crystal	space group	functional	DOS near EF (about ±0.2 eV) [states/eV per atom]
CuSnPTe	R3m	HSE06	0.117